Simulation summary

Compound & Symmetry & Method & net spin moment [μB/atom] \\
\hline
CoZnO$_{3}$ & R$\bar{3}$ & PW91 & 0.2 \\